Computed values

* SnSSe [P2_1/m, No. 11]: r2SCAN+D3(BJ) average volume per atom 24.7 Å^3/atom